Calculated properties

DFT-r2SCAN gives orthorhombic CLaMoSi$_{2}$W (space group No. 47) a colour CIELAB (L*) of 77, a colour CIELAB (a*) of 1, a colour CIELAB (b*) of 7 and a colour CIELAB (C*) of 7. DFT-r2SCAN gives tetragonal Au$_{3}$GaPd$_{4}$ (space group No. 139) a colour CIELAB (L*) of 82, a colour CIELAB (a*) of 1, a colour CIELAB (b*) of 5 and a colour CIELAB (C*) of 5. DFT-r2SCAN gives orthorhombic Au$_{2}$Cu$_{3}$Ni (space group No. 65) a colour CIELAB (L*) of 85, a colour CIELAB (a*) of 1, a colour CIELAB (b*) of 7 and a colour CIELAB (C*) of 7. DFT-r2SCAN gives tetragonal Ag$_{2}$MgZn (space group No. 123) a colour CIELAB (L*) of 89, a colour CIELAB (a*) of -4, a colour CIELAB (b*) of 4 and a colour CIELAB (C*) of 6. DFT-r2SCAN predicts that tetragonal CCo$_{4}$Mn$_{2}$Zn$_{2}$ (space group No. 139) has a colour CIELAB (L*) of 79, a colour CIELAB (a*) of -2, a colour CIELAB (b*) of 4 and a colour CIELAB (C*) of 4. DFT-r2SCAN predicts that Ti3Rh5 (space group Cmmm) has a colour CIELAB (L*) of 80, a colour CIELAB (a*) of 1, a colour CIELAB (b*) of -3 and a colour CIELAB (C*) of 3. DFT-r2SCAN predicts that HoOsB2 (space group Pnma) has a colour CIELAB (L*) of 75, a colour CIELAB (a*) of -1, a colour CIELAB (b*) of 2 and a colour CIELAB (C*) of 3. DFT-r2SCAN gives tetragonal AsCoZn (space group No. 129) a colour CIELAB (L*) of 69, a colour CIELAB (a*) of -1, a colour CIELAB (b*) of 4 and a colour CIELAB (C*) of 4. DFT-r2SCAN gives tetragonal In$_{4}$Pd$_{5}$Ti (space group No. 123) a colour CIELAB (L*) of 78, a colour CIELAB (a*) of 0.00, a colour CIELAB (b*) of 9 and a colour CIELAB (C*) of 9. r2SCAN+U predicts that Sr3CrV2O9 (space group P-3m1) has a colour CIELAB (L*) of 61, a colour CIELAB (a*) of -13, a colour CIELAB (b*) of 12 and a colour CIELAB (C*) of 18. DFT-r2SCAN gives PdPt2Bi (space group Imma) a colour CIELAB (L*) of 82, a colour CIELAB (a*) of 1, a colour CIELAB (b*) of 0.00 and a colour CIELAB (C*) of 1. DFT-r2SCAN gives hexagonal Al$_{2}$MnSc$_{6}$ (space group No. 189) a colour CIELAB (L*) of 74, a colour CIELAB (a*) of 1, a colour CIELAB (b*) of 0.00 and a colour CIELAB (C*) of 1. DFT-r2SCAN gives monoclinic Ga$_{5}$Zn$_{6}$ (space group No. 12) a colour CIELAB (L*) of 94, a colour CIELAB (a*) of 0.00, a colour CIELAB (b*) of -1 and a colour CIELAB (C*) of 1. DFT-r2SCAN predicts that monoclinic B$_{2}$Ni$_{8}$Si (space group No. 12) has a colour CIELAB (L*) of 80, a colour CIELAB (a*) of 1, a colour CIELAB (b*) of 6 and a colour CIELAB (C*) of 6. DFT-r2SCAN gives RhZn5 (space group Cmmm) a colour CIELAB (L*) of 77, a colour CIELAB (a*) of 2, a colour CIELAB (b*) of 0.00 and a colour CIELAB (C*) of 2. DFT-r2SCAN predicts that LaMg2Cu2Ge2 (space group R-3m) has a colour CIELAB (L*) of 71, a colour CIELAB (a*) of 6, a colour CIELAB (b*) of -8 and a colour CIELAB (C*) of 10. DFT-r2SCAN gives hexagonal AsCoMn (space group No. 189) a colour CIELAB (L*) of 77, a colour CIELAB (a*) of 0.00, a colour CIELAB (b*) of 0.00 and a colour CIELAB (C*) of 1. r2SCAN+rVV10 gives rhombohedral AuSn$_{3}$Te$_{4}$ (space group No. 160) a colour CIELAB (L*) of 83, a colour CIELAB (a*) of -1, a colour CIELAB (b*) of 2 and a colour CIELAB (C*) of 2. DFT-r2SCAN predicts that cubic Ga$_{16}$Mg$_{13}$ (space group No. 217) has a colour CIELAB (L*) of 93, a colour CIELAB (a*) of 0.00, a colour CIELAB (b*) of 0.00 and a colour CIELAB (C*) of 0.00. DFT-r2SCAN predicts that rhombohedral In$_{4}$IrRh$_{2}$ (space group No. 166) has a colour CIELAB (L*) of 78, a colour CIELAB (a*) of 1, a colour CIELAB (b*) of 14 and a colour CIELAB (C*) of 14. DFT-r2SCAN gives cubic N$_{3}$Np$_{2}$ (space group No. 206) a colour CIELAB (L*) of 59, a colour CIELAB (a*) of 4, a colour CIELAB (b*) of -3 and a colour CIELAB (C*) of 4. DFT-r2SCAN predicts that tetragonal CoFeNi$_{2}$ (space group No. 139) has a colour CIELAB (L*) of 84, a colour CIELAB (a*) of -1, a colour CIELAB (b*) of 3 and a colour CIELAB (C*) of 3. DFT-r2SCAN predicts that Ba2In6Ge3 (space group P-62m) has a colour CIELAB (L*) of 82, a colour CIELAB (a*) of 2, a colour CIELAB (b*) of -3 and a colour CIELAB (C*) of 3. DFT-r2SCAN gives orthorhombic titanium(II) sulfide (space group No. 62) a colour CIELAB (L*) of 75, a colour CIELAB (a*) of -1, a colour CIELAB (b*) of 3 and a colour CIELAB (C*) of 3. DFT-r2SCAN gives tetragonal Ca$_{2}$In$_{8}$Ni (space group No. 123) a colour CIELAB (L*) of 89, a colour CIELAB (a*) of -1, a colour CIELAB (b*) of 2 and a colour CIELAB (C*) of 2. DFT-r2SCAN predicts that Ca2Au3Al4Si2 (space group Cmmm) has a colour CIELAB (L*) of 69, a colour CIELAB (a*) of 13, a colour CIELAB (b*) of 3 and a colour CIELAB (C*) of 14. DFT-r2SCAN predicts that tetragonal Au$_{4}$Ba$_{2}$BiZn$_{3}$ (space group No. 115) has a colour CIELAB (L*) of 84, a colour CIELAB (a*) of 0.00, a colour CIELAB (b*) of 0.00 and a colour CIELAB (C*) of 0.00. DFT-r2SCAN gives rhombohedral Mg$_{3}$Rh$_{2}$Sn$_{2}$ (space group No. 166) a colour CIELAB (L*) of 76, a colour CIELAB (a*) of 1, a colour CIELAB (b*) of 0.00 and a colour CIELAB (C*) of 1. r2SCAN+rVV10 predicts that monoclinic As$_{2}$PtTe$_{3}$Y$_{6}$ (space group No. 12) has a colour CIELAB (L*) of 59, a colour CIELAB (a*) of 0.00, a colour CIELAB (b*) of -9 and a colour CIELAB (C*) of 9. DFT-r2SCAN predicts that orthorhombic HfLiS$_{4}$Sn (space group No. 74) has a colour CIELAB (L*) of 59, a colour CIELAB (a*) of 0.00, a colour CIELAB (b*) of 8 and a colour CIELAB (C*) of 8. DFT-r2SCAN predicts that Sr3Al4Ge2 (space group P-62m) has a colour CIELAB (L*) of 81, a colour CIELAB (a*) of -2, a colour CIELAB (b*) of 2 and a colour CIELAB (C*) of 2. DFT-r2SCAN predicts that monoclinic Au$_{2}$BiGa (space group No. 12) has a colour CIELAB (L*) of 91, a colour CIELAB (a*) of -1, a colour CIELAB (b*) of 1 and a colour CIELAB (C*) of 2.